[r2SCAN] cubic antiperovskite copper palladium nitride: formation energy = 0.05 eV/atom